Computed values

When the (113) surface of NbCuAu7In (space group Cm) is calculated with DFT (r2SCAN) (remark: on the second side of (113), next to Nb), the barrier to splitting adsorbed H2 in r2SCAN is 0.31 eV, the transition-state energy for splitting H2 in r2SCAN is -0.29 eV and the energy of H2's fragments side by side in r2SCAN is -0.37 eV.
We ran DFT (r2SCAN) on the (001) surface of TiNi15Cu14H16 (space group P1) (remark: on the TiNi4H5 side of (001), next to Ni) and found that its barrier to splitting adsorbed H2 in r2SCAN is 0.32 eV and its transition-state energy for splitting H2 in r2SCAN is 0.04 eV.
When the (001) ScRh2Si2 surface (space group I4/mmm) is calculated with DFT (r2SCAN) (remark: on the Sc side of (001), next to Sc and Si), the barrier to splitting adsorbed H2 in r2SCAN is 0.50 eV, the barrier to splitting gaseous H2 in r2SCAN is 0.32 eV and the transition-state energy for splitting H2 in r2SCAN is 0.32 eV.
We ran DFT (r2SCAN) on the (130) post-perovskite calcium iridate surface (remark: on (130), next to Ir and O) and found that its barrier to splitting adsorbed H2 in r2SCAN is 0.26 eV, its energy of H2's fragments side by side in r2SCAN is -1.93 eV and its transition-state energy for splitting H2 in r2SCAN is -0.40 eV.
We ran DFT (r2SCAN) on the (10-11) Mg2NiZn3 surface (space group R-3m) (remark: on the NiZn2 side of (10−11), next to Ni) and found that its barrier to splitting adsorbed H2 in r2SCAN is 0.07 eV, its transition-state energy for splitting H2 in r2SCAN is -0.30 eV and its energy of H2's fragments side by side in r2SCAN is -0.55 eV.
We ran DFT (r2SCAN) on the (001) surface of layered perovskite Sr2MoO4 (space group I4/mmm) (remark: on (001), nearest to O and Sr) and found that its barrier to splitting adsorbed H2 in r2SCAN is 0.13 eV, its barrier to splitting gaseous H2 in r2SCAN is 0.03 eV and its transition-state energy for splitting H2 in r2SCAN is 0.03 eV.
We ran DFT (r2SCAN) on the (102) Lu2BiO2 surface (space group Amm2) (remark: on the O side of (102), next to Lu and O) and found that its barrier to splitting adsorbed H2 in r2SCAN is 0.76 eV, its barrier to splitting gaseous H2 in r2SCAN is 0.63 eV, its energy of H2's fragments side by side in r2SCAN is 0.62 eV and its transition-state energy for splitting H2 in r2SCAN is 0.63 eV.
When the (102) MgZn3Te4 surface (space group I-42m) is calculated with DFT (r2SCAN) (remark: on (102), next to Te and Zn), the barrier to splitting adsorbed H2 in r2SCAN is 1.41 eV, the barrier to splitting gaseous H2 in r2SCAN is 1.32 eV, the energy of H2's fragments side by side in r2SCAN is 1.24 eV and the transition-state energy for splitting H2 in r2SCAN is 1.32 eV.